Computed values

When a free-standing (-111) film of 6 cation layers cut from monoclinic (P21/c) HfO2 (bare, doped with 1 Y for Hf and 1 interstitial H per 44 Å² cell, dopants in the middle layers) is calculated with r2SCAN+rVV10 (remark: not checked against measurements), the average effective coordination number of Y is 6.7, the average bond length d_avg at the Y site is 2.247 Å, the average net Bader charge per Y atom is 2.23 e, the shortest Y–H distance is 2.69 Å and the average bond vector change in regions remote from the dopants is 0.01 Å.